The (1 1 1) surface plane of L12 Fe$_{3}$Ni [Pm$\bar{3}$m] (4.1 Å film) was studied in GGA-PBE, where its mean distance to the nearest neighbour equals 2.501 Å, its distance between the film's outermost nuclei equals 2.113 Å and its shortest distance between two atoms equals 2.501 Å.